First-principles data

ZrZn2Al2 in Cmmm
functional: r²SCAN
formation energy per atom: -0.38 eV/atom

RbNaTe3 in Cmc21
functional: r2SCAN+rVV10
D_calc: 4.59 g/cm³
formation energy with respect to competing phases: 50 meV/atom
cohesive energy (E_coh): 2.63 eV/atom

Tl3Ge2F11 in Immm
functional: r²SCAN
atomic volume: 19.5 Å³ per atom

CsKCu4S4 in Cmmm
functional: r²SCAN
D_calc: 4.48 g/cm³
cohesive energy (E_coh): 3.58 eV/atom
D(EF): 0.59 per eV per atom

Ag2MnV2O8 in Cm
functional: r2SCAN+U
atomic volume: 13.1 Å³ per atom

Li6LuSb3 in R-3m, gap: HSE06, wavelength: 589, thickness: 500
functional: r2SCAN+rVV10 with independent particles and HSE06's gap, where absorption reaches 1 per μm
remark: by direct transitions alone, 0.99 eV above the indirect gap
absorption onset (α = 1 μm⁻¹): 1.49 eV

NaCu3HfSe4 in P-43m
functional: HSE
calculated min. direct gap: 2.79 eV
D_calc: 5.39 g/cm³
formation energy with respect to competing phases: 29 meV/atom

LiThMnSi2 in P42/mmc
functional: r²SCAN
magnetic moment: 0.68 Bohr magnetons per atom